Compound & Space group & Functional & Remark & Bulk over shear modulus & Longitudinal sound speed [km/s] & Transverse sound speed [km/s] & Mean sound speed [km/s] & Debye temperature [K] & Minimum lattice thermal conductivity [W/(m K)] \\
\hline
Ti$_{2}$TaS$_{6}$ & P-31m & r2SCAN+rVV10 & metallic, and in good metals electrons carry most of the heat & 1.37 & 4.46 & 2.71 & 2.99 & 332 & 0.76 \\